Compound  Space group  Method  Calculated band-gap energy [eV]
Zr₄Hf₂BC₃  #5  HSE12s  0.00